DFT results

Formula	Case	Functional	Remark	Mean ICOHP of the intact back bonds to Mg before the modification (surface O bonded to 1 H of the added atoms) [eV]	Mean ICOHP of the intact back bonds to Mg after the modification (surface O bonded to 1 H of the added atoms) [eV]
initially bare MgO(100), after adsorbing 8.5 HF per nm²	1.41 nm² cell	r2SCAN+rVV10	a rebuilt layer, which a real surface needn't reach; from a provisional projection	-1.43	-1.28